{"compound": "1,3-CHD/Ir(100)", "system": "1.19 nm² cell, chd: 1,3-cyclohexadiene", "method": "r2SCAN+rVV10//rev-vdW-DF2", "remark": "not checked against measurements", "mean energy of adsorption per adsorbed species at 0.8 nm⁻² (more negative = stronger binding, zero = unbound) [eV]": -3.39, "mean energy of adsorption per adsorbed species at 1.7 nm⁻² (more negative = stronger binding, zero = unbound) [eV]": -3.37, "mean energy of adsorption per adsorbed species at 2.5 nm⁻² (more negative = stronger binding, zero = unbound) [eV]": -2.86, "mean energy of adsorption per adsorbed species at 3.4 nm⁻² (more negative = stronger binding, zero = unbound) [eV]": -2.64}
{"compound": "Al-terminated NiAl(100) with an adlayer of NO", "system": "cell cross-section 1.0 nm^2", "method": "r2SCAN+rVV10//rev-vdW-DF2", "remark": "not checked against measurements; at best metastable in rev-vdW-DF2; lies above a mixture of thinner and denser layers in rev-vdW-DF2", "mean energy of adsorption per adsorbed species at 10.0 nm⁻² (more negative = stronger binding, zero = unbound) [eV]": -3.58}
{"compound": "1,3-CHD/Rh(100)", "system": "1.82 nm² cell, chd: 1,3-cyclohexadiene", "method": "optB88-vdW//rev-vdW-DF2", "remark": "not checked against measurements; at best metastable in rev-vdW-DF2", "mean energy of adsorption per adsorbed species at 1.1 nm⁻² (more negative = stronger binding, zero = unbound) [eV]": -2.58}